AuGe13Si17P (space group Pm), 197Au Mössbauer spectrum; r²SCAN; quadrupole splitting (Au) -2.77 mm/s; field gradient Vzz (Au) -25.9 ×10²¹ V/m²; field gradient's asymmetry (Au) 0.21
Sc6Ir5Au (space group Cmmm), 197Au Mössbauer spectrum; r²SCAN; quadrupole splitting (Au) -0.16 mm/s
Ba2Cu2IrO6 (space group C2/m), 193Ir Mössbauer spectrum; r²SCAN; quadrupole splitting (Ir) -0.85 mm/s; field gradient Vzz (Ir) -5.25 ×10²¹ V/m²; field gradient's asymmetry (Ir) 0.58
Sr2RhIrGe2 (space group Ibam), 193Ir Mössbauer spectrum; r2SCAN+rVV10; quadrupole splitting (Ir) 0.94 mm/s; field gradient Vzz (Ir) 5.80 ×10²¹ V/m²; field gradient's asymmetry (Ir) 0.54
CaZrTaIr2 (space group I-4m2), 193Ir Mössbauer spectrum; r²SCAN; quadrupole splitting (Ir) -3.87 mm/s; field gradient Vzz (Ir) -24.4 ×10²¹ V/m²; field gradient's asymmetry (Ir) 0.42
NiIr2F9 (space group P321), 193Ir Mössbauer spectrum; r²SCAN; quadrupole splitting (Ir) 2.58 mm/s; field gradient Vzz (Ir) 16.7 ×10²¹ V/m²; field gradient's asymmetry (Ir) 0.00
Ca8Pd5Au (space group I-4), 197Au Mössbauer spectrum; r²SCAN; quadrupole splitting (Au) -0.96 mm/s; field gradient Vzz (Au) -9.07 ×10²¹ V/m²; field gradient's asymmetry (Au) 0.00
Zr5Ru4Ir (space group P4/mmm), 193Ir Mössbauer spectrum; r²SCAN; quadrupole splitting (Ir) -1.28 mm/s; field gradient Vzz (Ir) -8.33 ×10²¹ V/m²; field gradient's asymmetry (Ir) 0.00